GGA-PBEsol predicts that the (110) surface of francium niobium bromide (Fr2NbBr6) (#225) (7.6 Å film) has a density of states within about 0.2 eV of the Fermi level of 1.319 states/eV per atom. HISS gives a thin (110)-oriented layer of Ta-Nb-Rh compound Ta3Nb4Rh (about 9 Å thick) a density of states within about 0.2 eV of the Fermi level of 0.828 states/eV per atom. r²SCAN predicts that a thin (100)-oriented layer of strontium copper zinc germanide (SrCuZnGe2) (about 9 Å thick (on the ordered crystal's own axes), with In for the outermost Zn) has a density of states within about 0.2 eV of the Fermi level of 0.404 states/eV per atom. TASK gives Heusler DyAg2In a density of states within about 0.2 eV of the Fermi level of 2.077 states/eV per atom, a mean Fermi velocity of 1.373 10⁵ m/s, a spin polarisation near the Fermi level of -85.79 % and a largest spin moment on one atom of 4.685 μB. BEEF-vdW gives the (100) surface of SrPdCuGe2 (I-4m2) (6.5 Å film) a density of states within about 0.2 eV of the Fermi level of 0.656 states/eV per atom. r²SCAN-L gives the Ta-Pt-Pd compound Ta2PtPd4 (#12) a density of states within about 0.2 eV of the Fermi level of 0.532 states/eV per atom. GGA-PBEsol gives the (100) surface of Ag7In3 (C2/m) (21.9 Å film) a density of states within about 0.2 eV of the Fermi level of 0.299 states/eV per atom. HSE06 predicts that a thin (001)-oriented layer of Hf-In compound HfIn2 (about 13 Å thick) has a density of states within about 0.2 eV of the Fermi level of 0.320 states/eV per atom.